DFT results

Formula; Space group; Functional; Formation energy relative to the convex hull [meV/atom]; Calculated density [g/cc]
NaCeTiO₄; #129; r²SCAN+U; 15; 4.98